| Compound | Space group | System | Theory | Remark | E$_{ad}$ of O using RPBE [eV] |
|---|---|---|---|---|---|
| CaHg$_{3}$ (0001) surface | P6$_{3}$/mmc | slab: large | RPBE | relaxed again to a volume 11% larger than its try's | -0.74 |